Computed values

Formula  Symmetry  System  Theory  Remark  Energy of substitution [eV]
Ga3AlPAs3  Pmm2  Cd substituting for Ga (next to 3 As and 1 P), 1 in 12  PBEsol+D3(BJ)  doubtful: it includes the strain energy of another functional's geometry  1.3
CuGaCl2I2  P1  Te substituting for Cl (site 1 of 2), 1 in 12  r2SCAN+D4  doubtful: it includes the strain energy of another functional's geometry  2.0
rhombohedral In$_{4}$GaAlN$_{6}$  R3, rhombohedral  Ge atom occupying an In lattice site (site 2 of 2), 1 in 8  HSE06  doubtful: it includes the strain energy of another functional's geometry  1.0
monoclinic In$_{2}$Si$_{2}$O$_{7}$ (indium disilicate)  C2/m, monoclinic  Ti atom occupying a Si lattice site, 1 in 6  PBEsol  -  -0.3
Pb8SSe6Te  Cmmm  Sb substituting for Se (site 2 of 2), 1 in 12  r2SCAN+rVV10  -  2.0
trigonal CoPdAu$_{2}$In  P3m1, trigonal  Mg atom occupying an In lattice site, 1 in 6  PET-OMat-S (machine-learned potential)  -  -0.5
trigonal In$_{7}$GaSe$_{6}$S$_{2}$  P3m1, trigonal  Pb atom occupying an In lattice site (site 2 of 7), 1 in 21  HSE06+D3(BJ)  doubtful: it includes the strain energy of another functional's geometry  1.6
tetragonal ZrPt$_{2}$Ag  I4/mmm, tetragonal  Cu atom occupying a Pt lattice site, 1 in 16  r2SCAN  -  1.5
Mg5Zn2In  Fmmm  Cd substituting for In, 1 in 4  MACE-MPA-0 (machine-learned potential)  doubtful  0.0
fluorite-type cobalt disilicide  Fm$\bar{3}$m, cubic  Cd atom occupying a Co lattice site, 1 in 16  PBEsol  -  3.8
triclinic Ga$_{8}$Te$_{3}$Se$_{4}$S  P1, triclinic  Bi atom occupying a Te lattice site (site 1 of 3), 1 in 6  HSE06+D3(BJ)  doubtful: it includes the strain energy of another functional's geometry  1.7
SrNb5O8  P4/m  Zr substituting for Nb (4-fold site), 1 in 10  r2SCAN+SOC  -  0.1
monoclinic In$_{2}$GeSiO$_{7}$  Cm, monoclinic  Sc atom occupying an In lattice site, 1 in 6  r2SCAN+D3(BJ)-ATM+SOC  -  -5.1
monoclinic LiScI$_{4}$  C2/m, monoclinic  S atom occupying an I lattice site (next to 1 Li and 2 Sc), 1 in 24  HSE06+D3(BJ)  doubtful: it includes the strain energy of another functional's geometry  1.8
trigonal WMoSTe$_{3}$  P3m1, trigonal  P atom occupying a S lattice site (next to 3 Mo), 1 in 6  SevenNet-l3i5 (machine-learned potential)  doubtful: it includes the strain energy of another functional's geometry  0.4
monoclinic Ga$_{5}$AlAsSb$_{5}$  Pm, monoclinic  B atom occupying a Ga lattice site (site 5 of 5), 1 in 20  LDA  doubtful: it includes the strain energy of another functional's geometry  2.1